Computed values

Q: What does rev-vdW-DF2 with spin-orbit coupling give for monolayer WS2 on a polar monolayer of α-In2Se3 (√7×√7 on 2×2 cells, rotated by 19°, the polar layer strained to fit, the polar layer's dipole away from WS2, which lies on its sixfold side) (remark: not checked against measurements; rough, as the gap is nearly or fully closed)?
A: The E_V − E_vac(top) at K in the supercell's folded Brillouin zone is -5.730 eV, the projected weight of the highest-energy valence band state on layer 1 from the bottom is 0.00 %, the projected weight of the highest-energy valence band state on layer 2 from the bottom is 100 %, the E_C(supercell Γ) − E_vac(top) is -5.664 eV, the fraction of the CBM probability density in layer 1 from the bottom is 75 % and the fraction of the CBM probability density in layer 2 from the bottom is 25 %.

Q: What does HSE06 on r²SCAN+rVV10 geometries give for the bilayer with ZrS2 below and SnSSe above, AbC AcB stacking, SnSSe layered S-Sn-Se from the bottom (atomic planes listed from the bottom, A/B/C for anions, layers strained to share one in-plane unit cell) (remark: not checked against measurements)?
A: The vacuum-aligned VBM at Γ (upper-side vacuum) is -6.490 eV, the projected weight of the highest-energy valence band state on layer 1 from the bottom is 0.00 %, the projected weight of the highest-energy valence band state on layer 2 from the bottom is 100 %, the E_CBM at M w.r.t. the vacuum above the top surface is -4.839 eV, the fraction of the CBM probability density in layer 1 from the bottom is 3 % and the fraction of the CBM probability density in layer 2 from the bottom is 97 %.

Task: estimate the HSE06 on r²SCAN+rVV10 geometries result for a parallel bilayer of CdI2-type ZnBr2 on ZrSe2 in AbC BcA stacking (sites lettered from the bottom, anions in capitals, strained to a common lattice) (remark: not checked against measurements).
Answer: vacuum-aligned VBM at Γ (upper-side vacuum) -6.072 eV, projected weight of the highest-energy valence band state on layer 1 from the bottom 100 %, projected weight of the highest-energy valence band state on layer 2 from the bottom 0.00 %, E_CBM at M w.r.t. the vacuum above the top surface -4.985 eV, fraction of the CBM probability density in layer 1 from the bottom 100 % and fraction of the CBM probability density in layer 2 from the bottom 0.00 %

Q: What does r²SCAN+rVV10 give for a GaSe multilayer of 4 layers with stacking sequence AbbA, CaaC, AbbA, BccB (stacking sequence read from the bottom up, capital letters denote anions) (remark: not checked against measurements)?
A: The E_VBM relative to the top-surface vacuum level, at k = Γ + 0.07(K − Γ) is -5.510 eV, the projected weight of the highest-energy valence band state on layer 1 from the bottom is 14 %, the projected weight of the highest-energy valence band state on layer 2 from the bottom is 35 %, the projected weight of the highest-energy valence band state on layer 3 from the bottom is 36 %, the projected weight of the highest-energy valence band state on layer 4 from the bottom is 15 % and the CBM energy at the Γ point referenced to the top-surface vacuum level is -3.798 eV.

Q: What does r²SCAN+rVV10 give for a bilayer of BiTeCl (Cl-Bi-Te from the bottom) on BiTeCl (Te-Bi-Cl from the bottom) in AbC AbC stacking (sites lettered from the bottom, anions in capitals) (remark: not checked against measurements)?
A: The E_VBM relative to the top-surface vacuum level, at k = Γ + 0.20(K − Γ) is -6.125 eV, the projected weight of the highest-energy valence band state on layer 1 from the bottom is 50 %, the projected weight of the highest-energy valence band state on layer 2 from the bottom is 50 %, the CBM energy at the Γ point referenced to the top-surface vacuum level is -4.076 eV, the fraction of the CBM probability density in layer 1 from the bottom is 50 % and the fraction of the CBM probability density in layer 2 from the bottom is 50 %.

Q: What does DFT (LDA) give for ZnBr2 (CdI2 type) on SnS2 as a parallel bilayer in the eclipsed AbC AbC stacking (atomic planes listed from the bottom, A/B/C for anions, layers strained to share one in-plane unit cell) (remark: not checked against measurements)?
A: The VBM energy with the top-side vacuum level set to zero is -6.746 eV and the energy of the conduction band bottom with the top-side vacuum level set to zero is -5.242 eV.

Task: estimate the r²SCAN+rVV10 result for an AP-stacked CdI2-type ZnCl2 bilayer in the AbC AcB registry (stacking sequence read from the bottom up, capital letters denote anions) (remark: not checked against measurements).
Answer: VBM vs. upper vacuum level (at 0.19 of Γ→M) -8.145 eV, projected weight of the highest-energy valence band state on layer 1 from the bottom 48 %, projected weight of the highest-energy valence band state on layer 2 from the bottom 52 %, CBM energy at the Γ point referenced to the top-surface vacuum level -2.943 eV, fraction of the CBM probability density in layer 1 from the bottom 51 % and fraction of the CBM probability density in layer 2 from the bottom 49 %

Task: estimate the r²SCAN+rVV10 result for monolayer boron phosphide on a polar monolayer of α-In2Se3-type Ga2Se3 (2×2 on √3×√3 cells, rotated by 30°, the polar layer strained to fit, the polar layer's dipole away from boron phosphide, which lies on its sixfold side) (remark: not checked against measurements).
Answer: E_V − E_vac(top) at K in the supercell's folded Brillouin zone -5.347 eV, projected weight of the highest-energy valence band state on layer 1 from the bottom 5 %, projected weight of the highest-energy valence band state on layer 2 from the bottom 95 %, CBM vs. the upper vacuum level, at the folded-zone M point of the supercell -4.617 eV, fraction of the CBM probability density in layer 1 from the bottom 98 % and fraction of the CBM probability density in layer 2 from the bottom 2 %